Calculated properties

| Compound | Space group | Case | Functional | Remark | Result |
|---|---|---|---|---|---|
| BaCu2O2 | I4_1/amd, No. 141 | substitutional Sc on the Ba site, 1 in 6 | HSE | - | calculated widest gap near the Fermi level 1.931 eV; calculated gap between filled and empty levels 0.000 eV |
| ScAsSe | Pnma, No. 62 | (001)-oriented surface, 13.6 Å film | TASK | - | electron affinity 4.1 eV |
| V3Cr2Ru | P4/mmm, No. 123 | - | HSEsol | - | calculated band gap 0.0 eV |
| RaMgPH | P3m1 | - | GGA-PBEsol | - | hole mass (harmonic mean over directions) 0.664 m_e |
| Ag3Te | P6_3/mmc, No. 194 | (0001)-oriented surface, 4.7 Å film | r²SCAN+SOC | - | electron affinity 4.0 eV |
| BaNi3 | R-3m, No. 166 | (11-20)-oriented surface, 8.1 Å film | HISS | doubtful: the cells may be in different spin or electronic states, so their differences needn't come from the stated change | density of states within about 0.2 eV of the Fermi level 0.500 states/eV per atom |
| Zn5SeTe4 | Cm | (010) surface, 6.4 Å film | HSE | - | ionization energy 5.8 eV |
| BaNi2Ga2 | I4/mmm, No. 139 | (100)-oriented surface, 10.4 Å film | MS0 | - | calculated band gap 0.0 eV |
| CoCuSn4 | - | (11-20)-cut slab, about 9 Å thick ({110} on the underlying cubic axes), with In for the outermost Sn | HSE | - | density of states within about 0.2 eV of the Fermi level 0.398 states/eV per atom |
| Y4Lu4C3N | C2/m, No. 12 | - | HSE | - | formation energy -0.6 eV/atom |
| La2Cu2O5 | C2/m | (100) surface, 12.2 Å film | r²SCAN | - | surface energy 0.6 J/m2 |
| FeCoPt | I4mm, No. 107 | - | GGA-PBEsol | - | net magnetic moment 1.6 μB/atom |